Computed values

| Crystal | Space group | Case | Theory | Result |
|---|---|---|---|---|
| Ag2In2Se3Te | C2 | P substituting for Te, 1 in 4 | r2SCAN meta-GGA | unit-cell edge length a 13.48 Å; b-axis length 6.163 Å; cell parameter along the c axis 6.202 Å; average bond length at the dopant site (4 nearest neighbors) 2.467 Å; volume change per atom -2.290 % |
| InSiTe3 | P-31m | Cd on the Si site (Cd_Si), on 1 of 6 sublattice sites | rVV10 | unit-cell edge length a 7.252 Å; cell parameter along the c axis 7.110 Å; average bond length at the dopant site (4 nearest neighbors) 2.754 Å; volume change per atom 0.240 % |
| Ba3Fe2SnO9 | P4/mmm | - | r2SCAN meta-GGA | unit-cell edge length a 4.024 Å; cell parameter along the c axis 11.95 Å |
| Hf3Ge2 | P4/mbm | Cd on the Ge site (Cd_Ge), on 1 of 12 sublattice sites | r2SCAN meta-GGA | unit-cell edge length a 7.175 Å; cell parameter along the c axis 3.684 Å; average bond length at the dopant site (9 nearest neighbors) 2.856 Å; volume change per atom 1.153 % |